DFT results

rVV10 run on C6H12N2O8 in P-1, No. 2, pressurized to 6 GPa (remark: doubtful) finished: mean electron mass = 3.12 m_e
r²SCAN run on LiScSe2 in P3m1, No. 156 finished: mean electron mass = 0.94 m_e
GGA-PBEsol run on Ag2Li2TiS4 in Aem2 finished: mean electron mass = 1.15 m_e
GFN1-xTB (tight binding) run on ZrS3 in Cmcm, +0.5% uniaxial strain along [001] (remark: doubtful: it relaxed to a cell whose proportions differ from the given one's by over 8%) finished: mean electron mass = 0.58 m_e
LMBJ run on SiC in I-4 finished: mean electron mass = 0.33 m_e; vs experiment: SiC (α, wurtzite, P63mc): electron mass = 0.6 m_e
LAK run on H4Hg2N2BrCl in Pmm2, No. 25, biaxially strained by +2.4% in the (001) plane finished: mean electron mass = 0.48 m_e
DFT-LDA run on Sr2Sc2O5 in P4/mmm, No. 123, -3% strain applied along the [100] axis finished: mean electron mass = 0.75 m_e
DFT-LDA run on zinc-blende GaN in F-43m, No. 216, +1.6% strain applied along the [110] axis finished: mean electron mass = 0.16 m_e; vs experiment: unstrained GaN (zincblende, F-43m): electron mass = 0.15 m_e